Simulation summary

ordered GaI₀.₅Br₁.₅ (Cm) / HSE06+D3(BJ) / volume: 33.6 Å³/atom
In₄AlP₄Sb (Imm2) / GFN1-xTB (tight binding) / volume: 26.4 Å³/atom
dimagnesium carbide (Fm3̄m), +1.5% (001) biaxial strain / DFT (PBEsol) (remark: without LO-TO splitting) / top optical phonon: 382 cm-1
Ba4SrAu2S2O6 (C2/m) / DFT-LDA / computed band gap: 1.03 eV
KTlSeS (Ima2), +0.75% uniaxial strain along [010] / HISS+SOC / computed band gap: 2.39 eV
HfPtCu2 (P4/mmm) / SevenNet-0 (machine-learned potential) / shear modulus (Hill average): 43.36 GPa / Young's modulus (Hill average): 118.8 GPa / elastic constant C11: 260.2 GPa / elastic constant C12: 186.6 GPa / elastic constant C13: 111.2 GPa / elastic constant C33: 146.7 GPa
BeAu2SiSe4 (I-42m) / DFT (r2SCAN) / energy of formation: -0.26 eV/atom
Sc₃AlC (P6₃/mmc) / DFT-LDA / computed band gap: 0.00 eV